Computed values

ωB97M-V/C-PCM//B3LYP-D4 run on Ge-Ge bond-breaking attack of HF2⁻(aq) on the Ge(OH)2F-GeH3 cluster model of germanium, 3 further explicit waters, etchant at 1 mol/L, associative path (remark: this method missed its lab check; the vibrations don't confirm a saddle) finished: free energy of the Ge–F bond-forming transition state TS1 relative to the isolated reactants at 25 °C = 22.8 kJ mol⁻¹
GGA-PBEsol run on V_O in a TiN(001)/a-Al2O3/TiN(001) stack, 2.2 Å from the electrode's outer plane at interface 1, at a site bonded to 3 Al + 1 Ti, 8.6×10¹³ per cm² (remark: one site in one model; includes a wider rearrangement of the stack; not checked against measurements) finished: gettering energy of this site's O into the electrode on an inner N site, the N moving towards the interface or into it (negative if exothermic) = 5.97 eV